DFT results

r2SCAN+D3(BJ)-ATM+SOC gives TiV2Ir (space group F-43m) (remark: doubtful: it includes the strain energy of another functional's geometry) a formation energy of -0.55 eV atom⁻¹.

HSE06 predicts that LaRuGe (space group P4/nmm, No. 129) (remark: doubtful: it includes the strain energy of another functional's geometry) has a formation energy of -0.83 eV atom⁻¹.

r²SCAN predicts that Co4IrPtCu4Al6 (space group Fmm2, No. 42) (remark: doubtful: it includes the strain energy of another functional's geometry) has a formation energy of -0.34 eV atom⁻¹.

PBEsol gives Hf5ZrCO2 (space group Cm, No. 8) a formation energy of -1.43 eV atom⁻¹.

r²SCAN predicts that BaSrCa4P4 (space group C2/m, No. 12) has a formation energy of -1.34 eV atom⁻¹.

MACE-MPA-0 (machine-learned potential) gives Na2PdH4 (space group I4/mmm, No. 139) a formation energy of -0.32 eV atom⁻¹.

rVV10 gives HfTa2WC4 (space group Cm, No. 8) (remark: doubtful: it includes the strain energy of another functional's geometry) a formation energy of -0.48 eV atom⁻¹.

PBEsol predicts that RuCoCuAl (space group F-43m, No. 216) has a formation energy of -0.08 eV atom⁻¹.

HSE06+D3(BJ) predicts that HfCl2Br2 (space group P2/c) has a formation energy of -1.90 eV atom⁻¹.

r²SCAN predicts that Ti4Mn2FePd (space group I-4m2, No. 119) (remark: doubtful: it includes the strain energy of another functional's geometry) has a formation energy of -0.26 eV atom⁻¹.

PBEsol predicts that Mg2Hg4S2TeSe3 (space group P1) has a formation energy of -0.52 eV atom⁻¹.

vdW-DF3-opt1 gives Ca2BiF (space group P21/c, No. 14) (remark: doubtful: it includes the strain energy of another functional's geometry) a formation energy of -2.13 eV atom⁻¹.

TPSS gives Ag5Sn (space group C2/m, No. 12) a formation energy of -0.04 eV atom⁻¹.

HSE06 predicts that AgHg2TlS4 (space group I-42m) has a formation energy of -0.24 eV atom⁻¹.

r2SCAN+rVV10 gives SnSb2TeSe3 (space group P1, No. 1) a formation energy of -0.29 eV atom⁻¹.

PBEsol gives rammelsbergite (nickel diarsenide) (space group Pnnm, No. 58) a formation energy of -0.28 eV atom⁻¹.

SCAN+rVV10 gives MgPbSSe (space group P-6m2, No. 187) (remark: doubtful: it includes the strain energy of another functional's geometry) a formation energy of -0.99 eV atom⁻¹.

PBEsol gives Ga4AlP5 (space group R3m, No. 160) a formation energy of -0.44 eV atom⁻¹.

optPBE-vdW gives Cd2Zn4S2TeSe3 (space group C2, No. 5) (remark: doubtful: it includes the strain energy of another functional's geometry) a formation energy of -0.53 eV atom⁻¹.

r²SCAN predicts that Al3Ga5C6 (space group Pm, No. 6) (remark: doubtful: two programs disagree under PBEsol) has a formation energy of 0.16 eV atom⁻¹.

rVV10 predicts that Ti3Rh (space group Cmcm, No. 63) (remark: doubtful: it includes the strain energy of another functional's geometry) has a formation energy of -0.42 eV atom⁻¹.

PBEsol gives Zr6CoIn2 (space group P-62m) a formation energy of -0.30 eV atom⁻¹.

r2SCAN+D3(BJ) gives diphosphorus trisulfide (space group Pnma, No. 62) a formation energy of -0.10 eV atom⁻¹. Measurements on P2S3 (phase not stated) find a formation enthalpy of -19.2 kcal/mol (relative to white phosphorus).

mBEEF gives In4Al4N2AsP5 (space group Imm2, No. 44) (remark: doubtful: it includes the strain energy of another functional's geometry) a formation energy of -0.42 eV atom⁻¹.